[transition-state theory on RPBE//r2SCAN+rVV10] Si(100)-(2×1), with one H on each dimer atom, etch step (*Si)2(*SiH)Si(NH2) + H2O(g) → (*Si)2Si(NH2)(OH) + *SiH2 (H2O breaking the Si-Si dimer bond), 1.18 nm² cell (remark: r2SCAN+rVV10 missed its lab check on barriers): log10 of the rate of crossing the barrier in s⁻¹ (from the gas at 1 Torr, per free site, 25 °C) = -24.0, log10 of the rate of crossing the barrier in s⁻¹ (from the gas at 1 Torr, per free site, 250 °C) = -12.9, log10 of the rate of crossing the barrier in s⁻¹ (from the gas at 1 Torr, per free site, 600 °C) = -6.9
[transition-state theory on r2SCAN+rVV10] H/Ge(001)-(2×1), H-covered everywhere but the reaction site, reaction SiH2Cl2(g) → SiH2Cl* + Cl* (dissociative adsorption) at the two atoms of one dimer (bare Ge and bare Ge), surface cell area 2.56 nm² (remark: this method missed its lab check on barriers): log10 of the rate of crossing the barrier in s⁻¹ (from the gas at 1 Torr, per free site, 300 °C) = 1.5, log10 of the rate of crossing the barrier in s⁻¹ (from the gas at 1 Torr, per free site, 400 °C) = 1.5, log10 of the rate of crossing the barrier in s⁻¹ (from the gas at 1 Torr, per free site, 500 °C) = 1.5, log10 of the rate constant of crossing the barrier in s⁻¹ (from the adsorbed state, 300 °C) = 9.0, log10 of the rate constant of crossing the barrier in s⁻¹ (from the adsorbed state, 400 °C) = 9.4, log10 of the rate constant of crossing the barrier in s⁻¹ (from the adsorbed state, 500 °C) = 9.7
[transition-state theory on HSE06-D3(BJ)//r2SCAN+rVV10 with a CCSD(T) cluster correction] H-terminated Si0.5Ge0.5(100)-(2×1) with one H per dimer atom, etch step (*Ge)(*Si)SiF2 + HF(g) → (*Ge)SiF3 + *SiH (HF breaking the Si-Si back bond; once the site has reacted with 1 HF), at the Si that starts bonded to F at 1.60, F at 1.61, Si at 2.35 and Ge at 2.39 Å, whose 2.35 Å bond breaks, 1.22 nm² cell (remark: r2SCAN+rVV10 missed its lab check on barriers; one random arrangement of the alloy): log10 of the rate of crossing the barrier in s⁻¹ (from the gas at 1 Torr, per free site, 25 °C) = -23.4, log10 of the rate of crossing the barrier in s⁻¹ (from the gas at 1 Torr, per free site, 250 °C) = -12.1, log10 of the rate of crossing the barrier in s⁻¹ (from the gas at 1 Torr, per free site, 600 °C) = -6.0, log10 of the rate constant of crossing the barrier in s⁻¹ (from the adsorbed state, 25 °C) = -17.2, log10 of the rate constant of crossing the barrier in s⁻¹ (from the adsorbed state, 250 °C) = -4.6
[transition-state theory on r2SCAN+rVV10] α-quartz SiO2(0001) with 9.7 geminal silanols per nm², etch step (*O)SiF3 + NH3(g) → *OH + SiF3(NH2)(g) (NH3 breaking the last Si-O back bond; once the site has reacted with 1 HF), 1.44 nm² cell (remark: this method missed its lab check on barriers; a higher saddle may lie on the way; the products lie above the transition state): log10 of the rate of crossing the barrier in s⁻¹ (from the gas at 1 Torr, per free site, 250 °C) = -4.7, log10 of the rate of crossing the barrier in s⁻¹ (from the gas at 1 Torr, per free site, 600 °C) = -1.9, log10 of the rate constant of crossing the barrier in s⁻¹ (from the adsorbed state, 25 °C) = -11.9, log10 of the rate constant of crossing the barrier in s⁻¹ (from the adsorbed state, 250 °C) = -1.6, log10 of the rate constant of crossing the barrier in s⁻¹ (from the adsorbed state, 600 °C) = 3.8